Calculated properties

- gaseous TeOF3, name: trifluorooxotellurium: ωB97X-D3(BJ) θ_max(F–Te–O) 103 degrees
- gaseous PH2(OSiMe3), name: (trimethylsiloxy)phosphine: CCSD(T)//ωB97X-D3(BJ) (remark: not checked against measurements; the ion is at best metastable) adiabatic electron affinity -0.49 eV, VDE (anion) 1.94 eV
- the gas-phase ion-pair formation e⁻ + SiH(NH2)3 → Si(NH2)3⁺ + H⁻ + e⁻: PBE0-D3(BJ)//ωB97X-D3(BJ) (remark: not checked against measurements) minimum energy thermochemically required for the reaction at 0 K 8.66 eV
- a-SiO2 (4.1 OH/nm²), reaction O-[C4H12NSi]* + WF6 → O-WF5* + [C4H12NSi]F at a full inhibitor layer of bis(dimethylamino)dimethylsilane (bound by SiMe2(NMe2)2 + H* → SiC4H12N* + C2H7N; 2.1 per nm²), less one molecule per cell,, supercell area 1.45 nm², p_gas = 10 Pa: transition-state theory on optB88-vdW//r2SCAN+rVV10 (remark: not checked against measurements; one patch of a glass that a learned potential made; the reference layer relaxed to a lower form; the slab has a lower form; with estimated vibrations) log10 of the net turnover frequency in s⁻¹ at 250 °C, neglecting competing reactions -16.1, log10 of the net turnover frequency in s⁻¹ at 400 °C, neglecting competing reactions -12.7, log10 of the net turnover frequency in s⁻¹ at 550 °C, neglecting competing reactions -10.4